First-principles data

compound, system, functional, remark, O-H bond distance [Å], O-Si bond distance [Å], surface–adsorbate O–Al bond length [Å], d(H···O) of the donated H-bond [Å]
α-cristobalite SiO2(101) with 4.9 single silanols per nm², "surface O atom (bonded to H and Si, and to Al of the adsorbate; donating an H bond to O; level with the adsorbate-free surface's top heavy atom) beside intact adsorbed Al2Cl6, coverage 0.61 per nm²", r2SCAN+rVV10, "partly dissociated, with a bond stretched by over 18%; at best metastable, as a reacted form is lower", 0.99, 1.71, 1.86, 2.08